First-principles data

Y2InCu (space group P4/mmm); TPSS; density of states N(E) averaged over approximately E_F ± 0.4 eV 0.862 states/eV per atom
NbMoSe4 (space group P-6m2); GFN1-xTB (tight binding) (remark: doubtful: it relaxed to a cell whose proportions differ from the given one's by over 8%); density of states N(E) averaged over approximately E_F ± 0.4 eV 0.581 states/eV per atom